Simulation summary

[PBE0-D3(BJ)//ωB97X-D3(BJ)] gas-phase dissociative ionization e⁻ + GeCl2(py) → GeCl2 + pyridine⁺ + 2 e⁻, py: pyridine (remark: not checked against measurements): minimum energy thermochemically required for the reaction at 0 K = 9.95 eV